Li2NiCoO4 in Imma by r2SCAN+U → density 4.99 g/cm³, energy above competing phases 12 meV/atom
Au1 F8 Pb1 in C2/m by GGA-PBE → density 5.33 g/cm³, energy above competing phases 43 meV/atom, cohesive energy 2.85 eV/atom
Cs2 Ni1 O2 in I4/mmm by r²SCAN → density 4.50 g/cm³, energy above competing phases -52 meV/atom, cohesive energy 3.64 eV/atom
K1 Ni1 O5 Y2 in Immm by r2SCAN+U → density 5.00 g/cm³, energy above competing phases 34 meV/atom, states at Fermi level 0.28 per eV per atom
Mo1 S1 Ta1 in P4/nmm by GGA-PBE → density 9.21 g/cm³, energy above competing phases 295 meV/atom, cohesive energy 6.18 eV/atom, states at Fermi level 0.58 per eV per atom
C1 I2 Y2 in P-3m1 by GGA-PBE → density 4.83 g/cm³, energy above competing phases 97 meV/atom, cohesive energy 4.68 eV/atom
C1 Ga1 Mn3 in Pm-3m by r²SCAN → density 6.50 g/cm³, energy above competing phases -10 meV/atom, cohesive energy 4.19 eV/atom, states at Fermi level 0.46 per eV per atom
Be1 Br1 H2 N1 in C222$_{1}$ by r2SCAN+rVV10 → density 2.76 g/cm³, energy above competing phases -2 meV/atom, cohesive energy 3.86 eV/atom
Fe1 O3 Sb1 in R-3 by r2SCAN+rVV10 → density 5.03 g/cm³, energy above competing phases 67 meV/atom, cohesive energy 4.78 eV/atom
C1 K2 Mn3 O11 V2 in P6$_{3}$/m by r2SCAN+U → density 3.38 g/cm³, energy above competing phases -32 meV/atom
Au1 Cu2 F8 Li1 in P-1 by r²SCAN → density 5.45 g/cm³, cohesive energy 3.51 eV/atom
NaBeH3 in P212121 by r²SCAN → density 1.15 g/cm³, energy above competing phases -24 meV/atom, cohesive energy 2.64 eV/atom
Li2 N2 Th1 in P-3m1 by r²SCAN → density 7.00 g/cm³, energy above competing phases -114 meV/atom, cohesive energy 4.95 eV/atom; vs lab value: Li2 N2 Th1 (P-3): density = 6.98 g/cm³ (X-ray density)
Cr1 Fe1 Na1 O5 in P2$_{1}$ by r2SCAN+U → density 2.71 g/cm³
Cu1 K2 Nb1 S4 in Fddd by r2SCAN+rVV10 → density 2.95 g/cm³, energy above competing phases 7 meV/atom, cohesive energy 4.35 eV/atom
Al1 Si1 Y1 in P-62m by r²SCAN → density 4.09 g/cm³, energy above competing phases 81 meV/atom, cohesive energy 4.71 eV/atom, states at Fermi level 0.25 per eV per atom